DFT results

When Cu2FI (Pmc21) is calculated with PBE, the formation energy from the elements is -0.58 eV atom⁻¹.
We ran PBE on a sheet of MoS2 (+1.6% biaxial strain in its plane) and found that its IP is 5.69 eV.
We ran PBE on CPbSiSn (P3m1) and found that its density of states N(E) averaged over approximately EF ± 0.4 eV is 0.346 states/eV per atom.
We ran WC+SOC on a 2D form of SSeZr and found that its harmonic mean of the directional hole effective masses is 0.179 m_0.